Computed values

crystal	space group	system	theory	remark	result
cluster of 3 nickel atoms on the otherwise adsorbate-free (110) face of rutile TiO2	-	unreacted with the surface	r2SCAN+rVV10	this method missed its lab check; depends on the slab's thickness	energy of the heaped or upright form less the flat-lying form 0.21 eV
amorphous oxide of Ga and Zn in the atomic ratio 1:5	-	Zn atom (bonded to 4 O; 3.83 Å from the defect) at interstitial H (charge -1; as H on metal; nearest metals Zn at 1.7 Å, Zn at 1.8 Å, Zn at 2.8 Å, Zn at 3.3 Å and Zn at 3.4 Å)	r2SCAN	such values missed their lab check; a learned potential made the glass; usually not the lowest form at this charge; the sign means little, as η is near 1	quadrupole coupling C_Q of ⁶⁷Zn 25.6 MHz; field-gradient asymmetry η 0.99
gaseous [AlBr3]2	-	name: aluminium tribromide dimer	G0W0@ωB97X-D3(BJ)//ωB97X-D3(BJ)	not checked against measurements	binding energy of occupied level 8 (counted from the highest, with levels of like energy grouped) 14.1 eV; binding energy of occupied level 9 (counted from the highest, with levels of like energy grouped) 15.8 eV; binding energy of occupied level 10 (counted from the highest, with levels of like energy grouped) 24.2 eV; binding energy of occupied level 11 (counted from the highest, with levels of like energy grouped) 25.4 eV; binding energy of occupied level 12 (counted from the highest, with levels of like energy grouped) 25.9 eV
β-Si3N4(0001) with 6.0 NH2 and 6.0 NH per nm²	-	band of the bend of CH bonded to two C and Ru (mixed with the C-C stretch of CH2 bonded to two C; the 4th highest in wavenumber of 7 such; one mode per cell) at the reacting site after the step Ru(chd)(CO)3 → Ru(chd)(CO)2* + CO (chd = 1,3-cyclohexadiene), 1.5 nm² cell	PBEsol	not checked against measurements; the product may have lower forms	infrared intensity (per cell, field normal to the surface) 0.0 km/mol
wurtzite-structure GaN containing 12.5 at.% lithium and 25 at.% titanium relative to total cations	-	stress-free, one quasi-random Ga30Ti12Li6N48 cell, lowest unconstrained path found for polarization reversal in 48 formula units	r2SCAN+rVV10	not checked against measurements	switching barrier 65.1 meV per formula unit
2H-AlN	-	(C(N) + Sc(Al)) complex, charge 0, spin 1/2, about C3v symmetry, nucleus: Al with 4 N at 1.88 to 1.89 Å, 4.24 Å from the atom with the most spin, mean of 6 alike	HSE06	-	quadrupole coupling eQVzz/h of ²⁷Al 1.40 MHz; field-gradient asymmetry η 0.34; net spin on the atom (in its Voronoi cell) 0.002 electrons; net p spin on the atom (in its PAW sphere) 0.001 electrons; net d spin on the atom (in its PAW sphere) 0.001 electrons
alpha-Al2O3	R-3c	C on Al's site next to Mg on Al's site, charge +2, spin 1, about C1 symmetry, nucleus: Al with 6 O at 1.79 to 2.01 Å, 3.3 Å from the atom with the most spin	DD-PBE0 on HSE06 geometries	the isotropic part lacks core polarization	isotropic ²⁷Al hyperfine coupling a -14.2 MHz; axial ²⁷Al hyperfine coupling b (A∥ = a + 2b) 0.67 MHz
bare Al(111)	-	ordered monolayer of the carboxylic acid C13H26O2 (R-COOH → RCOO* + ½ H2, R = dodecyl), 4.84 molecules per nm², 1 per cell	r2SCAN+rVV10 on rev-vdW-DF2 geometries	not checked against measurements; a thicker slab binds a little more weakly	reaction energy per molecule (from the uncoated surface and the gas, negative if favourable) -2.73 eV
P_Si with additional H near the interface of HfO2/SiO2 on strained Si0.75Ge0.25(001) (strained to Si)	-	7.3 Å into the Si0.75Ge0.25 from interface 1, the upper (001) face of Si0.75Ge0.25 against SiO2	HSE06	one site in one model; the passivant doesn't stay bonded at the defect; its depth differs with its charge; not checked against measurements	binding energy (positive if bound) relative to interstitial H 6.6 Å into the Si0.75Ge0.25 (Fermi level at mid-gap of Si0.75Ge0.25) 0.40 eV; binding energy (positive if bound) relative to interstitial H 6.6 Å into the Si0.75Ge0.25 (Fermi level at the CBM of Si0.75Ge0.25) 0.49 eV
Sb-doped InGaZnO4 (R3m, 25% of Ga sites substituted, 3.1×10²¹ cm⁻³)	-	crystal with Ga and Zn in separate layers, periodic array of neutral dopants, at the undoped r2SCAN lattice, site symmetry m	r2SCAN	not checked against measurements	lattice strain along c if the cell were freed 0.281 %; lattice strain perpendicular to c if the cell were freed 1.051 %; linear lattice strain per dopant density 2.59 Å³; calculated change in the band gap from the dopants' lattice strain alone -0.079 eV
PtAl	P213	free-standing 1.22 nm thick (100) film, 10 atomic layers, both faces Al/Pt-terminated and cut 0.92 Å above the next Al/Pt layer, with 4.2 H atoms/nm² adsorbed in an ordered layer on the top face, 300 K, current along the less conductive in-plane <100> axis	RPBE on rescaled r2SCAN geometries	not checked against measurements	ballistic conductance per width (Fermi level shifted by -0.2 eV) 4.34 G₀/nm; ballistic conductance per width (Fermi level shifted by -0.1 eV) 4.02 G₀/nm; ballistic conductance per width (Fermi level shifted by +0.1 eV) 4.90 G₀/nm; ballistic conductance per width (Fermi level shifted by +0.2 eV) 5.17 G₀/nm
bare Mo(110)	-	band of the C-H stretch of CH bonded to two C and Ru (5 modes per cell) at the reacting site after the step RuCp2 → Ru(C5H5)* + C5H5*, 1.1 nm² cell	r2SCAN+rVV10	such values missed their lab check in r2SCAN+rVV10; the product may have lower forms	harmonic wavenumber (intensity-weighted mean) 3235 cm-1; anharmonic wavenumber (Morse estimate) 3110 cm-1; harmonic wavenumber with D in place of H 2407 cm-1
adsorbate-free W(110)	-	reaction Et* → CH2=CH2* + H* (ligand's decomposition on a metal; following C2H6 → Et* + H), 1.13 nm² cell	r2SCAN+rVV10	not checked against measurements	reaction energy -0.47 eV; reaction energy (to the product, at the best site found) -0.78 eV
SiH3SiH2SiH2 adsorbed on Si-terminated NbSi2(10-12) precovered with 16.9 Nb per nm²	-	1.53 nm² cell	r2SCAN+rVV10//rev-vdW-DF2	the same calculation in rev-vdW-DF2 missed its lab check on clean surfaces; the surface itself rearranges; the layer rearranges into a lower form than its reference; an adsorbed state may be short-lived; the layer is metastable	formation energy (against SiH4(g) and H2(g)) -4.31 eV
rutile TiO2 with 2 In for Ti and 1 O vacancy in 24 formula units	-	lowest arrangement found, stress-free, space group P1, the ideal rutile cell's axes a ≤ b	PBEsol on r2SCAN+rVV10 geometries	not checked against measurements; the rutile cell can't hold a distortion that may lower it	mean Born effective charge of Ti along a 5.83 e; mean Born effective charge of Ti along b 5.78 e; mean Born effective charge of Ti along c 7.09 e; mean Born effective charge of In along a 3.70 e; mean Born effective charge of In along b 3.83 e; mean Born effective charge of In along c 4.01 e
clean wurtzite ZnO(10-10)	-	surface Zn atom (bonded to 4 O; 1.1 Å below the adsorbate-free surface's top heavy atom) beside the adsorbed product of the step AlMe2* → AlMe* + Me* (earlier: AlMe3 monomer dissociates at its bond to Me), coverage 0.75 per nm²	PBEsol ΔSCF on r2SCAN+rVV10 geometries	its lab check passed, but had no case like this; the product may have lower forms	core-level Zn 2p3/2 binding-energy shift (relative to the substrate's own line) 0.40 eV
amorphous oxide of In and Zn in the atomic ratio 2:1	-	Zn atom (bonded to 5 O at 2.02 to 2.10 Å), defect-free, quenched sample 3	r2SCAN	such values missed their lab check; a learned potential made the glass	quadrupole coupling C_Q of ⁶⁷Zn 20.8 MHz; field-gradient asymmetry η 0.28
α-cristobalite SiO2(101) with 4.9 single silanols per nm²	-	reaction O-H* + NbF5 → O-NbF4* + HF (first ligand exchange), 1.63 nm² cell	r2SCAN+rVV10	this method missed its lab check on barriers; the path ends above the lowest product, and the step's own rise may be far lower	overall barrier (largest rise from any state to a later one, desorption included) 1.19 eV
reaction of WOCl3I with HI to form WOCl2I2 and HCl in the gas phase	-	-	transition-state theory with Eckart tunneling on r2SCAN-D4//ωB97X-D3(BJ)	the same calculation in ωB97M-V missed its lab check on rates	log10 of the rate constant in cm³ molecule⁻¹ s⁻¹ (100 °C, high-pressure limit) -20.4; log10 of the rate constant in cm³ molecule⁻¹ s⁻¹ (200 °C, high-pressure limit) -19.0; log10 of the rate constant in cm³ molecule⁻¹ s⁻¹ (300 °C, high-pressure limit) -18.1; log10 of the rate constant in cm³ molecule⁻¹ s⁻¹ (400 °C, high-pressure limit) -17.4
substitutional Ir at the Ta site 3.3 Å below the Si-terminated TaSi2(10-12) surface	-	-	RPBE on rescaled rev-vdW-DF2 geometries	the same calculation in rev-vdW-DF2 missed its lab check on pure metals	substitution energy (Ir taken from solid Ir, Ta returned to solid Ta) 0.67 eV; segregation energy (from the like site 4.2 Å deep, negative if this site is favored) -0.38 eV
amorphous In-Ga oxide (In:Ga = 1:2)	-	In atom (bonded to 6 O; 3.88 Å from the defect) at an O vacancy (charge 0; the missing O was bonded to 1 In and 2 Ga; nearest metals Ga at 1.6 Å, In at 1.7 Å, Ga at 1.9 Å, Ga at 3.0 Å and Ga at 3.4 Å)	r2SCAN	not checked against measurements; a learned potential made the glass; with the core hole its sign may differ	initial-state In 1s binding-energy shift (relative to its element's mean in the defect-free film) 0.09 eV; initial-state In 1s binding-energy shift (relative to the same atom without the defect) -0.10 eV
ScCp2Cl adsorbed on Al/Sc-terminated Al3Sc(111) precovered with 6.9 CH3 per nm²	-	2.03 nm² cell	r2SCAN+rVV10//rev-vdW-DF2	the same calculation in rev-vdW-DF2 missed its lab check on clean surfaces	adsorption energy (negative if bound) -0.84 eV
Ru(0001), with a quarter layer of O in hcp hollows (2×2)	-	band of the rock of CH3 bonded to N (mixed with the antisymmetric N-C stretch of CH3 bonded to N; the lower in wavenumber of 2 such; 12 modes per cell) at the reacting site after the step Ti(NMe2)4 → Ti(NMe2)3* + NMe2*, 1.0 nm² cell	r2SCAN+rVV10	not checked against measurements; the product may have lower forms	infrared intensity (per cell, field normal to the surface) 6.1 km/mol
amorphous oxide of Ga and Zn in the atomic ratio 1:2	-	O atom (bonded to 4 Zn; 3.63 Å from the defect) at an O vacancy holding two H (charge +2; as one H on metal and a hydroxyl; the missing O was bonded to 4 Zn; nearest metals Zn at 1.8 Å, Zn at 1.9 Å, Zn at 2.1 Å, Zn at 2.4 Å and Zn at 3.4 Å)	HSE06 on r2SCAN geometries	such values missed their lab check; a learned potential made the glass	quadrupole coupling C_Q of ¹⁷O 2.15 MHz
overall reaction 5 MoO2Cl2(g) + 3 SiCl4(g) + 21 H2(g) ⟶ Mo5Si3(s) + 22 HCl(g) + 10 H2O(g)	-	-	RPBE//rev-vdW-DF2	this method missed its lab check, putting depositions too far uphill	electronic reaction energy 8.89 eV; reaction free energy with each gas at 1 bar (200 °C) 7.61 eV; reaction free energy with each gas at 1 bar (300 °C) 6.96 eV; reaction free energy with each gas at 1 bar (400 °C) 6.34 eV
amorphous indium gallium zinc oxide with an atomic ratio of In:Ga:Zn = 1:4:1	-	Ga atom (bonded to 6 O; 3.10 Å from the defect) at interstitial H (charge -1; as H on metal; nearest metals Ga at 1.6 Å, Ga at 1.8 Å, Zn at 2.8 Å, Ga at 3.1 Å and In at 3.2 Å)	HSE06 on r2SCAN geometries	such values missed their lab check; a learned potential made the glass; usually not the lowest form at this charge	quadrupole coupling C_Q of ⁷¹Ga 13.5 MHz
CdSe	F-43m	cleavage fracture on (111) planes, cut between atomic planes 2.65 Å apart, with Cd outermost on one side and Se on the other	PBEsol on rescaled r2SCAN geometries	not checked against measurements	peak traction (in rigid separation, estimated at r2SCAN's peak opening) 10.2 GPa
Ru_2 cluster on OH/H-terminated Si(100)-(2×1) (one OH and one H per dimer, all OH on the same side of the dimer row)	-	lowest form found, including any reaction with the surface	HSE06+D3(BJ)//r2SCAN+rVV10	the same calculation in r2SCAN+rVV10 missed its lab check; may include a change of the surface itself; an atom lies within the surface; the lowest form lies wholly beneath the top layer; it reacts with the surface, and a lower structure may well be missing	binding energy per atom against isolated adatoms (positive if bound) 0.52 eV; binding energy per atom against free atoms (positive if bound) 5.56 eV
adsorbate-free Cu(111)	-	reaction WCl4* → WCl3* + Cl* (further dissociation; following WCl5 → WCl4* + Cl*; the grafted W is bonded to seven Cu of the surface), 0.88 nm² cell	RPBE//r2SCAN+rVV10	not checked against measurements	reaction energy 0.00 eV
(111)-oriented polar orthorhombic HfO2 (space group Pca2_1) between short-circuited (0001)-oriented ruthenium electrodes	-	6 cation planes thick, hcp Ru strained to fit the film, abrupt single-domain model, polarization counted from cubic fluorite, with 1 O removed for each outermost cation at its top interface, at the top electrode	TASK on r2SCAN+rVV10 geometries	the same calculation in r2SCAN+rVV10 missed its lab check; includes any change in the interface's bonding	change in the electron barrier on polarization switching (pointing away from the electrode minus toward it) 0.35 eV
polar orthorhombic (Pca21) HfO2 with uncompensated vacancies on 1.56% of the O sites	-	(001) film at 0% biaxial strain, Hf32O63 cell, uniform polarization reversal with oxygen crossing the cation planes, through Pbcm	r2SCAN+rVV10	-	mean travel of the anions relative to the cations 0.691 Å; effective charge of an anion over its travel -2.05 e
gas-phase reaction RhCp(CO)(NCMe) → RhCp(CO) + MeCN	-	NCMe: acetonitrile	a collision-limit estimate on r2SCAN-D4//PBE0-D3(BJ)	not checked against measurements; the program warned about an electronic state; a ground state's spin is unsure	log10 of an upper bound on the high-pressure rate constant in s⁻¹ (200 °C) 1.9